First-principles data

* Si(111):H (1 H per top Si), etch step (*Si)SiH2F + HF(g) + H2O(g) → *SiH + H2O(g) + SiH2F2(g) (HF breaking the last Si-Si back bond, with H2O as the proton's relay), 1.15 nm² cell: r²SCAN+rVV10 zero-point correction to the activation barrier (from the adsorbed state) 0.02 eV, zero-point correction to the transition-state energy (relative to the separated reactants) 0.17 eV, zero-point correction to the co-adsorption energy of both molecules before reaction 0.16 eV, zero-point correction to the reaction energy (from the separated reactants to the separated products) 0.03 eV
* OH-covered SiO$_{2}$ (101) surface (α-cristobalite model) with 4.9 (Si-O)3Si-OH groups per nm², etch step (*O)3Si(OH) + HF(g) + HF(g) → (*O)3SiF + HF(g) + H2O(g) (HF replacing OH, with a second HF as the proton's relay), 1.63 nm² cell: r²SCAN+rVV10 zero-point correction to the activation barrier (from the adsorbed state) -0.03 eV, zero-point correction to the transition-state energy (relative to the separated reactants) 0.15 eV, zero-point correction to the co-adsorption energy of both molecules before reaction 0.17 eV, zero-point correction to the reaction energy (from the separated reactants to the separated products) 0.01 eV
* otherwise hydrogen-covered silicon (001)-(2×1) surface, reaction SiCl3* + H* → SiCl2* + HCl(g) (elimination from an adsorbed fragment; the group's Cl leaves with the other site's H, and its Si atom bonds to that site) at neighbouring atoms of two dimers in one row (Ge-SiCl3 and Ge-H), 2.36 nm² cell: r²SCAN+rVV10 zero-point correction to the activation barrier -0.12 eV, zero-point correction to the reaction energy (to the separated products) -0.06 eV
* pristine AlN(10-10), etch step *AlBr + HBr(g) → *AlBr-Br + H (on 1 N) (HBr splitting its H-Br bond; once the site has reacted with 1 HBr), 0.93 nm² cell: r²SCAN+rVV10 zero-point correction to the activation barrier (from an intermediate) -0.01 eV, zero-point correction to the transition-state energy (relative to the separated reactants) 0.02 eV, zero-point correction to the adsorption energy before reaction 0.01 eV
* hydroxylated HfO$_{2}$ (monoclinic) (-111), 2.3 terminal + 2.3 bridging OH/nm^2, reaction (O)2Hf(NEtMe)2* + H2O → (O)2Hf(NEtMe)(OH)* + HNEtMe (co-reactant's ligand exchange; following O-H* + Hf(NEtMe)4 → O-Hf(NEtMe)3* + HNEtMe and then O-H* + O-Hf(NEtMe)3* → (O)2Hf(NEtMe)2* + HNEtMe; the grafted Hf is bonded to three O of the surface), 1.31 nm² cell: r²SCAN+rVV10 zero-point correction to the activation barrier (from the adsorbed state) -0.11 eV, zero-point correction to the transition-state energy (relative to the separated reactants) -0.02 eV, zero-point correction to the adsorption energy before reaction 0.10 eV, zero-point correction to the reaction energy (from the separated reactants to the separated products) 0.11 eV
* (111) surface of germanium with one Cl atop every top-layer Ge atom, etch step (*Ge)GeCl3 + HCl(g) → *GeH + GeCl4(g) (HCl breaking the last Ge-Ge back bond; once the site has reacted with 2 HCl), 1.25 nm² cell: r²SCAN+rVV10 (remark: includes the strain of a crowded layer; its electronic state is in doubt; other bonds change too) zero-point correction to the activation barrier (from the adsorbed state) -0.05 eV, zero-point correction to the transition-state energy (relative to the separated reactants) -0.03 eV
* hydroxylated α-Al$_{2}$O$_{3}$(0001) surface (15.3 bridging OH nm⁻²), reaction O-AlMe(OiPr)* → O-AlMe(OH)* + MeCH=CH2 (alkene elimination; following O-H* + AlMe2(OiPr) → O-AlMe(OiPr)* + CH4; the grafted Al is bonded to one O and one OH of the surface), 1.37 nm² cell: r²SCAN+rVV10 zero-point correction to the activation barrier -0.08 eV, zero-point correction to the reaction energy (to the separated products) -0.13 eV
* F-terminated wurtzite ZnO(10-10) with 11.9 F/nm², ligand transfer F* + HCl → Cl* + HF, which hands Cl to a top Zn atom (originally bonded to 4 F and 1 O), 1.34 nm² cell: r²SCAN+rVV10 (remark: the surface is metastable, as it has a lower form) zero-point correction to the activation barrier (from the adsorbed state) -0.03 eV, zero-point correction to the transition-state energy (relative to the separated reactants) 0.03 eV, zero-point correction to the adsorption energy before reaction 0.06 eV, zero-point correction to the reaction energy (from the separated reactants to the separated products) 0.05 eV
* clean amorphous InGaZnO$_{4}$ surface, etch step *In + *OH + HCl(g) → *In-Cl + H2O(g) (HCl turning OH into H2O, with its Cl going to In; once the site has reacted with 1 HCl), 1.16 nm² cell: r²SCAN+rVV10 (remark: one patch of a glass that a learned potential made; the reference surface relaxed to a lower form) zero-point correction to the activation barrier (from the adsorbed state) -0.06 eV, zero-point correction to the transition-state energy (relative to the separated reactants) -0.02 eV, zero-point correction to the adsorption energy before reaction 0.04 eV
* hydroxylated anatase TiO$_{2}$(001) surface with a terminal OH density of 4.7 nm⁻², reaction O-H* + Ti(OiPr)4 → O-Ti(OiPr)3* + iPrOH (first ligand exchange), 1.28 nm² cell: r²SCAN+rVV10 zero-point correction to the activation barrier (from the adsorbed state) -0.08 eV, zero-point correction to the transition-state energy (relative to the separated reactants) -0.08 eV, zero-point correction to the adsorption energy before reaction 0.00 eV, zero-point correction to the reaction energy (from the separated reactants to the separated products) -0.01 eV
* clean Si(001)-2×1, with one Sb atom just under the site, reaction Si2H6(g) → Si2H5* + H* (dissociative adsorption) at the two atoms of one dimer (bare Si and bare Si), 2.36 nm² cell: r²SCAN+rVV10 (remark: its electronic state is in doubt) zero-point correction to the activation barrier (from the adsorbed state) -0.01 eV, zero-point correction to the transition-state energy (relative to the separated reactants) 0.01 eV, zero-point correction to the adsorption energy before reaction 0.02 eV
* clean AlN(10-10), reaction Ga (adatom) + Al (top layer) → Ga (top layer) + Al (adatom) (an adatom's exchange into the top layer), 1.23 nm² cell: r²SCAN+rVV10 zero-point correction to the activation barrier -0.03 eV, zero-point correction to the reaction energy -0.01 eV